First-principles data

When CsTlSiCl5Br (Imm2, no. 44) (same cell size and shape as CsTlGeCl5Br) is calculated with r²SCAN (remark: without LO-TO splitting), the highest optical phonon frequency at Γ is 402 cm^-1.
When Mg5CdIr4Ag2 intermetallic (I4/mmm, no. 139) is calculated with PBEsol, the theoretical E_gap is 0.00 eV.
We ran HSE06+D3(BJ) on AsSBr (P63mc, no. 186) and found that its theoretical minimum direct energy gap is 2.145 eV.
We ran optB86b-vdW on Rb2Li2MgZnSe4 (C222) (remark: doubtful) and found that its directionally averaged hole effective mass (harmonic mean) is 1.089 m₀.
We ran PBEsol on Ca4Pt2FeNiN2 (I4/mmm, no. 139) ((001) in-plane biaxial strain of +1.6%) and found that its net magnetization is 0.12 μB per atom.
We ran AM05 on CdY2Ag (Fm-3m) and found that its DOS within ~0.2 eV of E_F is 0.984 states/eV per atom and its ⟨v_F⟩ is 3.285 10⁵ m/s.
We ran r²SCAN on Ba2CrNbS5O (I4mm, no. 107) (remark: not the ground state) and found that its heat of formation is -1.81 eV/atom.
When rhombohedral BaTiO3 ((0001) in-plane biaxial strain of +2.4%) is calculated with rigid-ion Morse (force field) (remark: doubtful), the E(ε) − E(0) is 16.32 meV atom⁻¹ and the mean biaxial stress (tension positive) is 8.146 GPa.